{"formula": "Ga3SbAs2 (11-20)", "sg": "P3m1", "case": "film thickness 8.4 Å", "xc": "HSEsol", "theoretical bandgap energy [eV]": 1.39}
{"formula": "RuRh (11-20)", "sg": "R-3m", "case": "film thickness 6.7 Å", "xc": "PW91", "theoretical bandgap energy [eV]": 0.00}
{"formula": "ordered Sn0.375Si0.125Ge0.5", "sg": "P-43m", "xc": "LDA+SOC", "density of electronic states g(E) within roughly 0.4 eV on either side of the Fermi level [states/eV per atom]": 0.067}
{"formula": "TiNbO4 (100)", "sg": "I-4m2", "case": "film thickness 5.9 Å", "xc": "DFT (PBE)", "net magnetization [μB per atom]": 0.03}